DFT (r2SCAN) run on Ta3C2 (R-3m) finished: total magnetic moment per atom = 0.00 μB per atom
DFT (r2SCAN) run on Pd4Al3Si (R3) finished: E_f = -0.82 eV per atom
DFT (r2SCAN) run on Ag8Mg16InGa7Te32(101) surface (I-42m) finished: surface energy = 0.40 J m⁻²
DFT (r2SCAN) run on YRhAg (Cmcm) finished: average volume per atom = 19.6 Å³ per atom
DFT (r2SCAN) run on Al23B50 (P-1) finished: E_f = -0.07 eV per atom
r2SCAN+rVV10 run on Ce2Ni2Zn (Immm) finished: calculated density = 8.42 g/cm3, energy relative to competing phases = 90 meV atom⁻¹, E_coh = 4.34 eV per atom, DOS at the Fermi level = 1.20 per eV per atom
DFT (r2SCAN) run on Hf4N3(10-11) surface (R3m) finished: H adsorption energy (r2SCAN) = -1.508 eV
DFT (r2SCAN) run on MgBeSi2As4 (I-4) finished: E_f = -0.31 eV per atom
DFT (r2SCAN) run on NdNiAl (P-62m) finished: E_f = -0.51 eV per atom
derived from a search for surface states (r2SCAN) run on InAl2P3 (Cc) (remark: may differ on a face or cut of like energy) finished: fraction of the bulk semilocal band gap retained at the surface = 83 %
G0W0@r2SCAN run on cubic STO finished: theoretical smallest vertical QP gap minus fundamental QP gap (G₀W₀ without e–h interaction) = 0.41 eV
DFT (r2SCAN) run on Hf6Pt7Al16 (Fm-3m), (111) surface finished: surface energy = 1.69 J m⁻²